First-principles data

* vacancy-ordered double perovskite Cs₂ZrBr₆: r2SCAN effective mass of electrons 2.09 m_0